First-principles data

graphene-adsorbed AsH3 (free-standing sheet, no substrate), molecular adsorbate, areal density 0.77 nm⁻² by RPBE-D3//r2SCAN+rVV10 (remark: not checked against measurements) -> adsorption energy, defined as E(adsorbate/surface) − E(surface) − E(free adsorbate) -0.21 eV
underdense amorphous InGaZnO4 of density 4.75 g/cm³, O atom (bonded to 1 In, 2 Ga and 1 Zn; to 1 In and 2 Ga without the defect; 3.13 Å from the defect) at interstitial H (charge +1; as a hydroxyl; nearest metals Ga at 2.2 Å, Zn at 2.3 Å, Zn at 2.4 Å, In at 3.1 Å and Ga at 3.1 Å) by DFT (r2SCAN) (remark: not checked against measurements; a learned potential made the glass; includes a lasting rearrangement of the glass; without the cell's charged background, about 0.2 eV higher per unit of positive charge; with the core hole its sign may differ) -> initial-state O 1s core-level binding energy shift relative to the O average in the defect-free film 0.68 eV, change in the atom's initial-state O 1s binding energy on introducing the defect 0.17 eV
(111) surface of TiN with a full oxygen overlayer where the next nitrogen layer would lie and hydrogen on every third oxygen atom, O atom (bonded to H, and to Ti of the surface) of intact adsorbed OH, adsorption density 1.08 nm⁻² by r2SCAN+rVV10 (remark: an idealized termination; at best metastable, as a reacted form is lower; a bond of the surface opens) -> length of the O–H bond 0.96 Å, bond length between adsorbate O and surface Ti 1.81 Å, height z (z = 0 at the top heavy atom of the adsorbate-free surface) 2.4 Å
post-reaction complex for the gas-phase ligand metathesis TaF5 + AlCl3 → TaClF4 + AlCl2F, S = 0 by PBE0-D3(BJ)//ωB97X-D3(BJ) (remark: not checked against measurements) -> 298 K enthalpy referenced to the isolated reactants -132.8 kJ mol⁻¹
4H-carborundum [P63mc], interstitial aluminum, 4H phase, 1 × 10^20 cm^-3 of defects with charge +3, ignoring scattering by free carriers, mean over crystal directions by PBEsol (partly with r2SCAN force constants) + T-matrix and Boltzmann transport (remark: the same calculation in r2SCAN missed its lab check on dopants that give free carriers; the defect's scattering is probably a little low) -> reduction in lattice thermal conductivity at 300 K 41 %, extra thermal resistivity at T = 300 K 1.6 m K/kW
F2 adsorbed on the clean C54 TiSi2(001) surface, coverage 0.64 per nm², reacted: split into 2 × F (on Ti), 1 F-F bond opened by r2SCAN+rVV10 (remark: the thin slab distorts; the surface is metastable, as it has a lower form) -> net atomic (Bader) charge on the original adsorbate atoms -1.36 e, adsorbate-induced work function change 0.54 eV
5-layer stack of BN in Ab Ca Ab Ba Ab stacking, atomic planes listed from the bottom, A/B/C for anions and a/b/c for cations by optB86b-vdW (remark: not checked against measurements) -> vertical distance between the adjacent surface atomic planes of layers 1 and 2, counted from the bottom 3.255 Å, vertical distance between the adjacent surface atomic planes of layers 2 and 3, counted from the bottom 3.248 Å, vertical distance between the adjacent surface atomic planes of layers 3 and 4, counted from the bottom 3.263 Å, vertical distance between the adjacent surface atomic planes of layers 4 and 5, counted from the bottom 3.270 Å
molybdenum atom replacing zirconium in a free-standing 1T-ZrS2 monolayer by dielectric-dependent range-separated hybrid r2SCAN (remark: such values missed their lab check) -> charge-state transition level (+2/+1) referenced to the VBM 0.50 eV, charge-state transition level (+2/+1) under the CBM 2.36 eV, ε(+2/+1) − E_vac -7.01 eV, charge-state transition level (+1/0) referenced to the VBM 0.90 eV, donor ionization energy (+1/0) 1.96 eV, ε(+1/0) − E_vac -6.61 eV
Ca-doped, O-deficient tetragonal Hf0.5Zr0.5O2 (P42/nmc) with Ca on 3.12% of cation sites and compensating vacancies on 1.56% of O sites, epitaxially strained to the (001) plane of the polar phase at -1% biaxial strain, in its own lowest-energy orientation, single Zr16Hf15CaO63 SQS by r2SCAN+rVV10 -> average QTAIM atomic charge of Ca 1.58 e, average QTAIM atomic charge of Hf 2.73 e, average QTAIM atomic charge of Zr 2.70 e, average QTAIM atomic charge of O -1.36 e
elementary step cyclo[C(CH)CHCHCHCH]* + O* -> cyclo[C(C)CHCHCHCH]* + OH* on the Rh(111) surface by harmonic transition-state theory on r2SCAN+rVV10//rev-vdW-DF2 (remark: the same calculation in rev-vdW-DF2 missed its lab check on barriers; the slab's lower magnetic state isn't used) -> log₁₀(k_1/s⁻¹), forward step, per site with θ = 1 for each adsorbed reactant, T = 200 °C -0.4, log₁₀(k_1/s⁻¹), forward step, per site with θ = 1 for each adsorbed reactant, T = 300 °C 2.0, log₁₀(k_1/s⁻¹), forward step, per site with θ = 1 for each adsorbed reactant, T = 400 °C 3.7, log10 of the reverse rate constant in s⁻¹ at 300 °C, per site at unit coverages 3.0
Si (elemental silicon) [Fd-3m], lattice Si atom given an initial recoil energy, 144-atom simulation box at 0 K, one trajectory at recoil energy 24.8 eV, 4 bonded Si neighbours, knock-on along [0.33 0.32 1] at 30° to the direction towards one of them, Si atom 2.0 Å forward along the recoil axis and 1.2 Å off it by r2SCAN molecular dynamics -> potential energy relative to the perfect crystal at 37.28 fs 12.09 eV, potential energy relative to the perfect crystal at 54.95 fs 15.93 eV, potential energy relative to the perfect crystal at 84.78 fs 20.42 eV
NH2/NH-terminated amorphous Si3N4 (4.3 NH2/nm², 4.3 NH/nm²), (ethylcyclopentadienyl)(pyrrolyl)ruthenium adsorbed, surface cell area 1.16 nm² by r2SCAN+rVV10 (remark: one patch of a glass that a learned potential made; the slab has a lower form) -> shortest distance from the molecule's N to the surface's H 2.08 Å, net Bader charge of the adsorbed molecule 0.01 e
Hacac/Ru(10-11), Hacac: acetylacetone (enol) by optB88-vdW//rev-vdW-DF2 (remark: the same calculation in rev-vdW-DF2 missed its lab check on binding energies) -> G_ads (harmonic), 10 Pa, 200 °C -0.59 eV, G_ads (harmonic), 10 Pa, 300 °C -0.27 eV, G_ads (harmonic), 10 Pa, 400 °C 0.04 eV
gaseous InMe2(NH3), name: amminedimethylindium by ωB97M-V//ωB97X-D3(BJ) -> In 5p character of the vertically ionized orbital 42 %, In 5s character of the vertically ionized orbital 26 %, C 2p character of the vertically ionized orbital 16 %, H 1s character of the vertically ionized orbital 5 %, hole-orbital weight outside the occupied free-atom shells (vertical ionization) 8 %, RMS radius of the vertically ionized orbital 2.0 Å
gaseous PbBr3, name: lead tribromide by CCSD(T)//ωB97X-D3(BJ) (remark: not checked against measurements) -> vertical ionization energy 9.27 eV, IP_ad (cation rearranges during geometry optimization) 8.35 eV, E(neutral) − E(anion) with both at the neutral equilibrium geometry 4.09 eV, adiabatic electron affinity (EA_a) 4.66 eV, VDE (anion) 4.87 eV
CH2CHCCH adsorbed on θ-CuAl2(001) with Al termination by r2SCAN+rVV10//rev-vdW-DF2 (remark: the same calculation in rev-vdW-DF2 missed its lab check) -> energy of adsorption (negative = exothermic) -2.81 eV, energy of formation from CH4(g) and H2(g) 4.82 eV